DFT results

Within HSE06, FTl [Pbcm, No. 57] is found to have a computed minimum direct energy gap of 3.84 eV. Within r2SCAN, ClHoO₄W [C2/m, No. 12] is found to have a heat of formation of -2.84 eV per atom. Y3Cu4Sn4 [Immm] was studied in r2SCAN, where its crystal density equals 7.31 g/cm3, its formation energy with respect to competing phases equals -16 meV/atom, its cohesive energy Ec equals 4.28 eV per atom and its DOS at EF equals 0.21 per eV per atom. A Hᵢ center in Al₂Te₄Zn [I4̄, No. 82] was studied in the study of a defect (r²SCAN, against HSE06's band edges), where its defect formation energy (DFE) with EF at the center of the band gap, under defect-favoring growth conditions equals 1.71 eV. Within r²SCAN+rVV10, AcAlN₂ [P2₁/c, No. 14] is found to have a heat of formation of -1.54 eV per atom. Within r2SCAN, AlBe₂LiO₄ [R3̄m, No. 166] is found to have a crystal density of 3.22 g/cm3, a formation energy with respect to competing phases of 35 meV/atom and a cohesive energy Ec of 5.95 eV per atom. A Hᵢ center in spinel Al₂S₄Zn was studied in r²SCAN, against HSE06's band edges, where its min(ET − EV, EC − ET) for the deepest defect level equals 1.13 eV, its donor CTL below the CB minimum equals 1.13 eV and its Hi acceptor level above the VBM equals 2.30 eV. L10 PtZn(101) surface was studied in r2SCAN, where its workfunction equals 5.02 eV.